Computed values

Formula, Space group, System, Method, Remark, Density of states within about 0.4 eV of the Fermi level [states/eV per atom]
C3 Hf4 N1, R-3m, "Cl(C) (site 2 of 2), 1/12 substitution", r²SCAN, -, 0.220
face-centered cubic Pd, -, -, PBEsol, doubtful, 1.630
Nb1 S8 W3, Cm, -, LDA, doubtful, 0.234
L12-ordered Cu₃Ag, -, "neutral Cu(Ag), simulation box of 32 atoms", r²SCAN, -, 0.296
NiAs-type TiAs(11-20) surface, -, 5.4 Å thin film, LDA, -, 0.820
YTi2Ga4, I4/mmm, "Al substituting for Ga, 1 in 16", LDA, -, 0.783
AuCu3-type LaSn₃, -, "As(Sn), 1/24 substitution", AM05, -, 0.561
Hf2CN, P4/mmm, "B substituting for C, 12.5% B", rev-vdW-DF2, -, 0.200
C4 Hf3 Ti1, Pmmm, "Ta(Ti), 1/4 substitution", PBE, -, 0.155
TlIn, R-3m, -, LDA, -, 0.460
C1 Ca2 Si3, R32, "Cl(C), 1/4 substitution", PBE, -, 0.342
RhCu2Al2, R3m, "Si substituting for Al (next to 6 Al, 3 Cu and 3 Rh), 25% Si", LDA, -, 0.456